Crystal & Functional & Remark & Result \\
\hline
amorphous Ni61Si23Mg16 & r2SCAN & a learned potential made the glass; this method failed its lab check & total thermal conductivity λ at T = 600 K 12.2 W/m·K \\
B8Nb23Pd7Ta62 glass & r2SCAN & a learned potential made the glass; this method failed its lab check & total thermal conductivity λ at T = 600 K 10.8 W/m·K \\
Mo47N33Ti20 glass & r2SCAN & a learned potential made the glass; this method failed its lab check & total thermal conductivity λ at T = 600 K 8.55 W/m·K \\
Mo67Si33 glass & r2SCAN & a learned potential made the glass; some cells are partly ordered; this method failed its lab check & total thermal conductivity λ at T = 600 K 10.1 W/m·K \\
Mo52Si22Ta26 glass & r2SCAN & a learned potential made the glass; this method failed its lab check & total thermal conductivity λ at T = 600 K 10.1 W/m·K \\
Ca0.7Ti0.2La0.1 glass & r2SCAN & a learned potential made the glass; the alloy has partly unmixed; some cells are partly ordered; this method failed its lab check & total thermal conductivity λ at T = 600 K 10.9 W/m·K \\
Al10Ni55Si15Ta20 glass & r2SCAN & a learned potential made the glass; this method failed its lab check & total thermal conductivity λ at T = 100 K 1.69 W/m·K; total thermal conductivity λ at T = 150 K 2.40 W/m·K; total thermal conductivity λ at T = 200 K 3.07 W/m·K; total thermal conductivity λ at T = 250 K 3.72 W/m·K; total thermal conductivity λ at T = 400 K 5.67 W/m·K; total thermal conductivity λ at T = 500 K 7.00 W/m·K \\
amorphous Zr77P23 & r2SCAN & a learned potential made the glass; this method failed its lab check & total thermal conductivity λ at T = 600 K 8.54 W/m·K \\
amorphous Pd81Si14Cu5 & r2SCAN & a learned potential made the glass; this method failed its lab check & total thermal conductivity λ at T = 100 K 3.52 W/m·K; total thermal conductivity λ at T = 150 K 5.05 W/m·K; total thermal conductivity λ at T = 200 K 6.50 W/m·K; total thermal conductivity λ at T = 250 K 7.92 W/m·K; total thermal conductivity λ at T = 400 K 12.1 W/m·K; total thermal conductivity λ at T = 500 K 14.8 W/m·K \\
Mo19Ni54Ti27 glass & r2SCAN & a learned potential made the glass; this method failed its lab check & total thermal conductivity λ at T = 600 K 10.3 W/m·K \\
Si20Ta25Zr55 glass & r2SCAN & a learned potential made the glass; this method failed its lab check & total thermal conductivity λ at T = 100 K 1.73 W/m·K; total thermal conductivity λ at T = 150 K 2.46 W/m·K; total thermal conductivity λ at T = 200 K 3.17 W/m·K; total thermal conductivity λ at T = 250 K 3.87 W/m·K; total thermal conductivity λ at T = 400 K 6.02 W/m·K; total thermal conductivity λ at T = 500 K 7.47 W/m·K \\
amorphous Nb78Ge22 & r2SCAN & a learned potential made the glass; this method failed its lab check & total thermal conductivity λ at T = 100 K 2.10 W/m·K; total thermal conductivity λ at T = 150 K 2.97 W/m·K; total thermal conductivity λ at T = 200 K 3.80 W/m·K; total thermal conductivity λ at T = 250 K 4.62 W/m·K; total thermal conductivity λ at T = 400 K 7.10 W/m·K; total thermal conductivity λ at T = 500 K 8.78 W/m·K \\
Si14Ta18Ti56Zr12 glass & r2SCAN & a learned potential made the glass; some cells are partly ordered; this method failed its lab check & total thermal conductivity λ at T = 100 K 1.80 W/m·K; total thermal conductivity λ at T = 150 K 2.57 W/m·K; total thermal conductivity λ at T = 200 K 3.29 W/m·K; total thermal conductivity λ at T = 250 K 4.00 W/m·K; total thermal conductivity λ at T = 400 K 6.13 W/m·K; total thermal conductivity λ at T = 500 K 7.57 W/m·K \\
B21Mg40Ti21Zr18 glass & r2SCAN & a learned potential made the glass; the alloy has partly unmixed; this method failed its lab check & total thermal conductivity λ at T = 600 K 8.14 W/m·K \\
Al21W58Zr21 glass & r2SCAN & a learned potential made the glass; this method failed its lab check & total thermal conductivity λ at T = 100 K 1.79 W/m·K; total thermal conductivity λ at T = 150 K 2.55 W/m·K; total thermal conductivity λ at T = 200 K 3.29 W/m·K; total thermal conductivity λ at T = 250 K 4.02 W/m·K; total thermal conductivity λ at T = 400 K 6.24 W/m·K; total thermal conductivity λ at T = 500 K 7.75 W/m·K \\
B40Ni52P8 glass & r2SCAN & a learned potential made the glass; this method failed its lab check & total thermal conductivity λ at T = 600 K 8.32 W/m·K \\
amorphous Zr50Ti31Al19 & r2SCAN & a learned potential made the glass; this method failed its lab check & total thermal conductivity λ at T = 600 K 9.32 W/m·K \\
amorphous Mo59Ta29Ni12 & r2SCAN & a learned potential made the glass; some cells are partly ordered; this method failed its lab check & total thermal conductivity λ at T = 600 K 13.1 W/m·K \\
P22Zr78 glass & r2SCAN & a learned potential made the glass; this method failed its lab check & total thermal conductivity λ at T = 100 K 1.71 W/m·K; total thermal conductivity λ at T = 150 K 2.42 W/m·K; total thermal conductivity λ at T = 200 K 3.09 W/m·K; total thermal conductivity λ at T = 250 K 3.76 W/m·K; total thermal conductivity λ at T = 400 K 5.79 W/m·K; total thermal conductivity λ at T = 500 K 7.17 W/m·K \\
Cu51La49 glass & r2SCAN & a learned potential made the glass; this method failed its lab check & total thermal conductivity λ at T = 100 K 2.00 W/m·K; total thermal conductivity λ at T = 150 K 2.89 W/m·K; total thermal conductivity λ at T = 200 K 3.77 W/m·K; total thermal conductivity λ at T = 250 K 4.64 W/m·K; total thermal conductivity λ at T = 400 K 7.24 W/m·K; total thermal conductivity λ at T = 500 K 8.96 W/m·K \\
amorphous Ni54Si34B12 & r2SCAN & a learned potential made the glass; this method failed its lab check & total thermal conductivity λ at T = 100 K 1.76 W/m·K; total thermal conductivity λ at T = 150 K 2.50 W/m·K; total thermal conductivity λ at T = 200 K 3.19 W/m·K; total thermal conductivity λ at T = 250 K 3.85 W/m·K; total thermal conductivity λ at T = 400 K 5.86 W/m·K; total thermal conductivity λ at T = 500 K 7.22 W/m·K \\
amorphous Ta60Hf35N5 & r2SCAN & a learned potential made the glass; some cells are partly ordered; this method failed its lab check & total thermal conductivity λ at T = 100 K 1.90 W/m·K; total thermal conductivity λ at T = 150 K 2.68 W/m·K; total thermal conductivity λ at T = 200 K 3.45 W/m·K; total thermal conductivity λ at T = 250 K 4.21 W/m·K; total thermal conductivity λ at T = 400 K 6.55 W/m·K; total thermal conductivity λ at T = 500 K 8.14 W/m·K \\
Ir26Ta17Zr57 glass & r2SCAN & a learned potential made the glass; this method failed its lab check & total thermal conductivity λ at T = 600 K 9.76 W/m·K \\